Computed values

formula, space group, case, theory, remark, result, lab value
C5GeSi4Sn2, "P3m1, no. 156", "neutral Si vacancy defect (site 1 of 4), 36-atom cell, from the pure elements", PET-OMat-S (machine-learned potential), -, formation energy -0.76 eV, -
Cs4CdAsP, R3m, "(11-20) surface, 15.5 Å film", DFT (PBEsol), -, surface energy 0.22 J m-2, -
(1 0 0) beta-gallium sesquioxide surface, "C2/m, no. 12", 6.0 Å film, DFT (PBE), -, theoretical minimum direct band gap 2.301 eV, "bulk Ga2O3 (β, C2/m): smallest direct gap = 4.9 eV (ARPES)"
Bi8O8Te3Se, C2/m, -, DFT (PBEsol), doubtful, arithmetic mean of the Voigt and Reuss shear moduli 34.11 GPa; Hill-averaged Young's modulus 89.84 GPa; Poisson's ratio ν_H in the Hill approximation 0.317; polycrystalline P-wave velocity 3.632 km s⁻¹; shear sound speed (polycrystalline) 1.881 km s⁻¹; Debye temperature derived from elastic moduli 233.0 K, -
HfS2Se2Sn, "Pm, no. 6", -, PET-OMAD-S+D3(BJ) (machine-learned potential), -, formation energy from the elements -0.94 eV atom⁻¹, -
rutile CrO2, P42/mnm, "neutral Cr vacancy, 24-atom cell", DFT (PBEsol), -, average outward displacement of the defect's nearest neighbors 0.172 Å; maximum host-atom displacement 0.224 Å, -
(11-20) AsO6PbSb surface, "P312, no. 149", 5.2 Å film, DFT (PBE), -, ionization potential 6.71 eV, -
MgGeN2, P3m1, -, DFT (PBE), without LO-TO splitting, highest optical phonon frequency at Γ 808 cm⁻¹, -
yttrium sesquioxide (Y2O3), "Pccn, no. 56", "(0 1 0) slab, 12.1 Å film", PBE0@PBE, -, theoretical bandgap 4.51 eV, bulk Y2O3 (Ia-3): band gap = 5.6 eV (approximate)
(0001) beta-trisilicon tetranitride surface, "P63/m, no. 176", 4.4 Å film, MS2, doubtful: it includes the strain energy of another functional's geometry, surface energy 3.14 J m-2, "Si3N4 (phase not stated): mean surface energy = 1.8 J/m² (powder, clean, not oxidised)"
SSb2SeTe, "P21/m, no. 11", -, hybrid DFT (HSE06), -, theoretical minimum direct band gap 0.449 eV, -
InN4Ti3, "Pm-3m, no. 221", -, DFT (LDA), -, average DOS within approximately ±0.4 eV of the Fermi level 0.459 states/eV per atom, -
Na4TlCl4Br, R-3m, "(11-20) surface, 8.1 Å film", DFT (PBEsol), -, average distance from each atom to its closest neighbor 2.753 Å; height difference between the highest and lowest nuclei in the film 6.487 Å; shortest nearest-neighbor distance 2.678 Å, -
GePt2Si, "P21/m, no. 11", -, PET-OMat-S (machine-learned potential), -, formation energy from the elements -0.57 eV atom⁻¹, -
vanadium digermanide (VGe2), "P6222, no. 180", "(0001) slab, 8.8 Å film", DFT (PBEsol), -, average DOS within approximately ±0.2 eV of the Fermi level 0.801 states/eV per atom; DOS spin polarization near E_F 1.24 %; highest spin moment of any atom 1.205 Bohr magnetons, -
2H-tungsten(IV) telluride, -, "ultrathin sheet, 1 layer", r2SCAN+rVV10, -, conduction band minimum below the vacuum level 3.63 eV, -
SiSn, "P3m1, no. 156", "neutral Sn vacancy defect (site 1 of 3), 24-atom cell, Si-rich", revPBE, doubtful: it includes the strain energy of another functional's geometry, formation energy 1.61 eV, -
(0 0 1) tetragonal lithium indate surface, -, 7.0 Å film, HSE06@PBE, -, ionization potential 6.42 eV, -
C3GePb3Sn, "P3m1, no. 156", -, DFT (PBEsol), -, formation energy from the elements 1.17 eV atom⁻¹, -
β-molybdenum diboride, -, -, DFT (PBEsol), -, average DOS within approximately ±0.2 eV of the Fermi level 0.314 states/eV per atom, -
Ca12Ge3O4Si, "Pmm2, no. 25", -, PBE+D3(BJ), -, formation energy from the elements -1.60 eV atom⁻¹, -
Ga2NAs, R3m, -, DFT (PBEsol), -, atomic volume 17.0 A^3/atom, -
AsGa3In3Sb5, "Cm, no. 8", -, DFT (PBEsol), -, formation energy from the elements -0.11 eV atom⁻¹, -
Bi4PbTe7, "P-3m1, no. 164", "neutral Te-on-Bi antisite defect (site 2 of 2), 36-atom cell, from the pure elements", MACE-MPA-0 (machine-learned potential), doubtful: it includes the strain energy of another functional's geometry, formation energy 1.04 eV, -
(1 0 0) AlN4Sc3 surface, "I4/mmm, no. 139", 11.0 Å film, DFT (r2SCAN), -, ionization potential 3.75 eV, -
(1 1 0) fluorite-type nickel disilicide surface, -, 7.7 Å film, DFT (LDA), -, work function Φ 4.79 eV, NiSi2 (Fm-3m): work function = 5.03 eV
O6Pb2SnTi, "I4mm, no. 107", -, DFT (PBE), -, one-third of the trace of the high-frequency dielectric tensor 5.721; static refractive index n(0) averaged over directions 2.392; signed birefringence (n_ε − n_ω) -0.085, -
rock salt lead monoselenide, "Fm-3m, no. 225", "neutral Pb-on-Se antisite defect, 32-atom cell", DFT (PBE), -, average outward displacement of the defect's nearest neighbors 0.092 Å; maximum host-atom displacement 0.092 Å, -
(10-10) 1T-iridium ditelluride surface, -, 13.6 Å film, DFT (PBE), -, average DOS within approximately ±0.2 eV of the Fermi level 0.606 states/eV per atom, -
Ti2CTe2, I4/mmm, -, r2SCAN+rVV10, -, average DOS within approximately ±0.2 eV of the Fermi level 0.721 states/eV per atom, -
(11-20) GaHf surface, "P-6m2, no. 187", 9.4 Å film, DFT (PBE), -, surface energy 1.32 J m-2, -
AgIn, "P-6m2, no. 187", -, WC, -, average DOS within approximately ±0.2 eV of the Fermi level 0.305 states/eV per atom; average v_F 11.28 10⁵ m/s, -